First-principles data

formula, space group, method, result
Na₃PbCl₆, P2₁/c, r²SCAN+rVV10, volume 24.8 Å^3/atom
BaPb₂I₆, P-62m, vdW-DF-cx, total magnetic moment per atom 0.00 Bohr magnetons per atom